Simulation summary

crystal & symmetry & case & method & remark & result \\
\hline
Mg₆SeTe₅(101̄0) & P3̄m1 & film 7.1 angstroms in thickness & DFT-PBEsol & - & average distance from each atom to its closest neighbor 2.660 Å; distance between the top and bottom atomic planes of the slab 6.091 Å; smallest interatomic separation 2.456 Å \\
Sb₂SSeI₂ & Pmn2₁ & neutral interstitial H atom, 24-atom host supercell, chemical potentials taken from the elemental phases & DFT (LDA) & doubtful: it includes the strain energy of another functional's geometry & defect formation energy 0.83 eV \\